Task: estimate the DFT-PBEsol result for Sc4FeGa3 (P4/mmm).
Answer: DOS within ~0.2 eV of EF 0.381 states/eV per atom, modulus of rigidity (Hill average) 53.61 GPa, aggregate Young's modulus Y (VRH) 135.5 GPa, elastic constant C11 155.2 GPa, elastic constant C12 60.54 GPa and elastic constant C13 77.28 GPa

Task: estimate the DFT (r2SCAN) result for a film, in (110) orientation, of CdBa (thickness ≈ 9 Å, Y substituted for the outermost Ba).
Answer: DOS within ~0.2 eV of EF 1.004 states/eV per atom

Task: estimate the HSE03 result for orthorhombic Co₃FeGe (010) (Cmcm, #63) (14.1 Å thin film).
Answer: DOS within ~0.2 eV of EF 0.275 states/eV per atom, spin polarization around the Fermi energy 1.75 % and largest on-site spin moment 3.198 Bohr magnetons

Task: estimate the DFT (LDA) result for monoclinic GaZnMg (001) (C2/m, #12) (14.8 Å thin film).
Answer: DOS within ~0.2 eV of EF 0.302 states/eV per atom

Q: What does rev-vdW-DF2 give for a sheet of MnCoS2 (P-4m2) (3 layers)?
A: The DOS within ~0.2 eV of EF is 0.694 states/eV per atom.

Q: What does hybrid DFT (HSE06) give for rhombohedral Hf₂Te₃ (112̄0) (R3̄, #148) (10.3 Å thin film)?
A: The DOS within ~0.2 eV of EF is 0.309 states/eV per atom.

Q: What does r2SCAN+SOC give for CaAuBi (F-43m)?
A: The DOS within ~0.2 eV of EF is 0.102 states/eV per atom.

Q: What does DFT (r2SCAN) give for cubic PdRhY₂ (110) (Fm3̄m, #225) (4.8 Å thin film) (remark: doubtful)?
A: The DOS within ~0.2 eV of EF is 0.513 states/eV per atom.

Task: estimate the DFT-PBEsol result for tetragonal Ga₂ZnMgSr (100) (I4̄m2, #119) (4.4 Å thin film) (remark: doubtful).
Answer: DOS within ~0.2 eV of EF 0.500 states/eV per atom

Q: What does DFT (r2SCAN) give for trigonal NbTa₂ (101̄0) (P3̄m1, #164) (4.0 Å thin film)?
A: The DOS within ~0.2 eV of EF is 1.582 states/eV per atom.

Task: estimate the DFT-PBEsol result for rhombohedral Ni₃Pt₂Co₂ (112̄0) (R3m, #160) (5.2 Å thin film) (remark: doubtful: the cell isn't fully relaxed).
Answer: DOS within ~0.2 eV of EF 1.330 states/eV per atom, spin polarization around the Fermi energy -72.90 % and largest on-site spin moment 2.023 Bohr magnetons

Q: What does r2SCAN+D3(BJ) give for a free-standing 2D crystal of 1T'-molybdenum(IV) telluride (2-layer-thick film) (remark: doubtful: the average over energy may be far from the value at the Fermi level itself, and can even change the other way)?
A: The DOS within ~0.2 eV of EF is 0.192 states/eV per atom.

Task: estimate the DFT (LDA) result for Sc2TiNbGe2 (P-4m2).
Answer: DOS within ~0.2 eV of EF 0.875 states/eV per atom

Task: estimate the HSE12s result for orthorhombic AlV₅ (100) (Cmmm, #65) (8.6 Å thin film).
Answer: DOS within ~0.2 eV of EF 0.866 states/eV per atom

Q: What does DFT-PBEsol give for tetragonal AlZnTi₂ (110) (P4/mmm, #123) (9.9 Å thin film)?
A: The DOS within ~0.2 eV of EF is 1.233 states/eV per atom.

Q: What does HISS+SOC give for a (110) film of MgYAuCu (about 7 Å thick, with Pd for the outermost Au) (remark: doubtful)?
A: The DOS within ~0.2 eV of EF is 0.530 states/eV per atom.

Task: estimate the HISS+SOC result for the (100) surface of IrPt (P4/nmm) (5.5 Å film).
Answer: DOS within ~0.2 eV of EF 0.725 states/eV per atom

Q: What does HISS give for the (001) surface of Sc2NO (C2/c) (8.9 Å film)?
A: The DOS within ~0.2 eV of EF is 0.286 states/eV per atom.

Task: estimate the r2SCAN+rVV10 result for the (110) surface of NbRh (Pmma) (7.8 Å film).
Answer: DOS within ~0.2 eV of EF 0.785 states/eV per atom

Q: What does DFT-PBEsol give for hexagonal CuAuV₄C₂ (P6̄m2, #187)?
A: The DOS within ~0.2 eV of EF is 0.667 states/eV per atom, the modulus of rigidity (Hill average) is 87.81 GPa, the aggregate Young's modulus Y (VRH) is 230.1 GPa, the elastic constant C11 is 351.1 GPa, the elastic constant C12 is 135.2 GPa and the elastic constant C13 is 135.4 GPa.

Task: estimate the HISS result for rhombohedral Bi₆AuPd (R3̄, #148).
Answer: DOS within ~0.2 eV of EF 0.453 states/eV per atom

Q: What does hybrid DFT (HSE06) give for a film, in (110) orientation, of RhMnZr₂ (thickness ≈ 11 Å, Ni substituted for the outermost Mn)?
A: The DOS within ~0.2 eV of EF is 0.361 states/eV per atom.

Q: What does hybrid DFT (HSE06) give for trigonal La₂Sr (101̄1) (P3̄m1, #164) (15.5 Å thin film)?
A: The DOS within ~0.2 eV of EF is 1.252 states/eV per atom.

Q: What does DFT-PBEsol give for a film, in (100) orientation, of AlIr₄ (t_film ≈ 9 Å, surface ∥ parent {310}_cubic, outermost Ir → Cu)?
A: The DOS within ~0.2 eV of EF is 0.837 states/eV per atom.